Calculated properties

BaIr3Zn2 (P6/mmm, No. 191) by r2SCAN => colour CIELAB (L*) 84, colour CIELAB (a*) 0.00, colour CIELAB (b*) 1, colour CIELAB (C*) 1
Sr2AgIn2 (C2/m, No. 12) by r2SCAN => colour CIELAB (L*) 80, colour CIELAB (a*) -3, colour CIELAB (b*) 9, colour CIELAB (C*) 9
AgCuHgSnS4 (I-4, No. 82) by r2SCAN => colour CIELAB (L*) 57, colour CIELAB (a*) 3, colour CIELAB (b*) 1, colour CIELAB (C*) 3
Ta2NbS6 (C2/m, No. 12) by r²SCAN+rVV10 => colour CIELAB (L*) 73, colour CIELAB (a*) -7, colour CIELAB (b*) 22, colour CIELAB (C*) 23
ordered Hg0.5Cd0.5Po (R3m, No. 160) by r²SCAN+rVV10 => colour CIELAB (L*) 67, colour CIELAB (a*) 1, colour CIELAB (b*) 7, colour CIELAB (C*) 7
HfCuAu2 (Pmmn) by r2SCAN => colour CIELAB (L*) 77, colour CIELAB (a*) 1, colour CIELAB (b*) 6, colour CIELAB (C*) 6
Au6AlBi (P4/mmm, No. 123) by r2SCAN => colour CIELAB (L*) 87, colour CIELAB (a*) 1, colour CIELAB (b*) 6, colour CIELAB (C*) 6
SrAgSn3 (Cmcm) by r2SCAN => colour CIELAB (L*) 80, colour CIELAB (a*) -1, colour CIELAB (b*) -3, colour CIELAB (C*) 3
Ca3Zn4P2 (P-62m, No. 189) by r2SCAN => colour CIELAB (L*) 76, colour CIELAB (a*) 7, colour CIELAB (b*) 1, colour CIELAB (C*) 7
SrGe (Cmcm, No. 63) by r2SCAN => colour CIELAB (L*) 69, colour CIELAB (a*) 2, colour CIELAB (b*) -5, colour CIELAB (C*) 5
TiPd9Zn2 (P4/mmm, No. 123) by r2SCAN => colour CIELAB (L*) 86, colour CIELAB (a*) -3, colour CIELAB (b*) 8, colour CIELAB (C*) 8
Hf2TiAuC (P4/mmm, No. 123) by r2SCAN => colour CIELAB (L*) 74, colour CIELAB (a*) 3, colour CIELAB (b*) -5, colour CIELAB (C*) 6